Q: What does HSE06-D3(BJ)//r2SCAN+rVV10 with a ωB97M-V cluster correction give for the etch step (*Ge)2(*GeF)GeF + MeOH(g) → (*Ge)2(*GeF)Ge(OCH3) + HF(g) (MeOH replacing F) on Ge(100)-2×1 with the dangling bond of every dimer atom saturated by one F (1.28 nm² cell) (remark: not checked against measurements)?
A: The reactant adsorption energy (negative if bound) is -0.69 eV, the net energy change from isolated reactants to isolated products is -0.02 eV, the energy of reaction from infinitely separated reactants to surface-bound products prior to desorption is -0.60 eV and the desorption energy of the gas-phase product is 0.58 eV.

Q: What does HSE06-D3(BJ)//r2SCAN+rVV10 give for the reaction La-O-H* + AlMe3 → La-O-AlMe2* + CH4 (next cycle's ligand exchange; following O-H* + LaCp3 → O-La(C5H5)2* + CpH and then O-La(C5H5)2* + H2O → O-La(C5H5)(OH)* + CpH and then O-La(C5H5)(OH)* + H2O → O-La(OH)2* + CpH; the grafted La is bonded to two O and two OH of the surface) on α-cristobalite SiO2(101) surface with 4.9 single silanol groups/nm² (1.63 nm² cell) (remark: not checked against measurements; the starting surface has a lower form)?
A: The reactant adsorption energy (negative if bound) is -1.98 eV, the net energy change from isolated reactants to isolated products is -1.86 eV, the E_rxn at the preferred site among those considered (non-interacting reactants to non-interacting products) is -2.05 eV, the net energy change for adsorption plus surface reaction, starting from separated reactants and excluding product desorption is -1.99 eV and the desorption energy of the gas-phase product is 0.13 eV.

Q: What does RPBE//r2SCAN+rVV10 give for the etch step *HfF + HF(g) → *HfF-F + H (on 1 O), where F is shared with Hf (HF splitting its H-F bond; once the site has reacted with 1 HF) on bare amorphous HfO2 (1.19 nm² cell) (remark: not checked against measurements; one patch of a glass that a learned potential made)?
A: The adsorption energy before reaction (negative if bound) is -0.17 eV and the E(product) − E(separated reactants) is 0.28 eV.

Q: What does RPBE//r2SCAN+rVV10 give for the etch step (*N)2GeF2 + HF(g) → (*N)GeF3···*NH (HF adding across the Ge-N back bond; once the site has reacted with 1 HF; Ge in place of the reacting Si atom; the site also has a dative bond to *NH2) on beta-Si3N4 (0001) surface bearing 6.0 NH2 and 6.0 NH per nm² (1.50 nm² cell) (remark: not checked against measurements)?
A: The adsorption energy before reaction (negative if bound) is -0.59 eV, the E(product) − E(separated reactants) is 0.10 eV and the ΔE_rxn (separated reactants → product, most favourable site found) is -0.15 eV.

Task: estimate the rev-vdW-DF2//r2SCAN+rVV10 result for the ligand transfer F* + TiCl4 → Cl* + TiFCl3, which hands Cl to a top Al atom (originally bonded to 2 O and 2 F; already with 2 Cl in place of as many F) on fluorinated α-Al2O3(0001), with 10.2 F per nm² (1.37 nm² cell) (remark: not checked against measurements; the starting surface has a lower form).
Answer: adsorption energy before reaction (negative if bound) -0.64 eV

Task: estimate the HSE06-D3(BJ)//r2SCAN+rVV10 result for the etch step (*Si)2(*SiH)Si(NH2) + HBr(g) → (*Si)2SiBr(NH2) + *SiH2 (HBr breaking the Si-Si dimer bond) on Si(100)-(2×1), with one NH2 and one H on each dimer, and every NH2 on the same side of the row (1.18 nm² cell) (remark: not checked against measurements; a proton is already shared or passed in the adsorbed state).
Answer: reactant adsorption energy (negative if bound) -1.13 eV